formula	space group	functional	density of states within about 0.4 eV of the Fermi level [states/eV per atom]
Nb4O5	#137	HSEsol	0.175